Crystal; Space group; Theory; Average Bader charge of K [e]; Average Bader charge of Ca [e]; Average Bader charge of Br [e]
orthorhombic Br3CaK; Cmcm; r²SCAN+rVV10; 0.85; 1.56; -0.81